DFT results

- α-cristobalite SiO2(101) with a single-silanol density of 4.9 nm⁻², band of the O-H stretch of hydrogen-bonded OH bonded to Si (one mode per cell) at the reacting site after the step Hf-O-H* + TiCl4 → Hf-O-TiCl3* + HCl (earlier: HfCl4 binds at O-H and loses Cl as HCl, then H2O replaces the grafted group's Cl with OH, releasing HCl (three times)), 1.6 nm² cell: DFT (PBEsol) (remark: not checked against measurements; the product may have lower forms; rough, from few k-points) infrared intensity (per cell, summed over both in-plane directions) 1400 km/mol
- amorphous Si3N4 at surface coverages of 4.3 nm⁻² for NH2 and 4.3 nm⁻² for NH, band of the antisymmetric C-H stretch of CH3 bonded to N (the 2nd highest in wavenumber of 3 such; 4 modes per cell) at the reacting site after the step N-H* + Hf(NMe2)4 → N-Hf(NMe2)3* + HNMe2, 1.2 nm² cell: DFT (PBEsol) (remark: not checked against measurements; one small patch, and a learned potential made the glass; the product may have lower forms; rough, from few k-points) infrared intensity (per cell, summed over both in-plane directions) 82 km/mol
- Ru(0001) (clean), band of the bend of NH bonded to three Ru (mixed with the in-plane vibration of H bonded to three Ru; 2 modes per cell) at the reacting site after the step NH2* → NH* + H* (earlier: NH2 is adsorbed alone), 1.0 nm² cell: rev-vdW-DF2 (remark: not checked against measurements; the product may have lower forms) infrared intensity (per cell, field normal to the surface) 0.0 km/mol
- (OH + H)/Si(100)-(2×1) with one pair on every dimer and all pairs oriented alike along the row, band of the Si-O stretch of OH bonded to Si (mixed with the motion of the slab's own bonds; 4 modes per cell), 1.2 nm² cell: rev-vdW-DF2 (remark: not checked against measurements) infrared intensity (per cell, field normal to the surface) 220 km/mol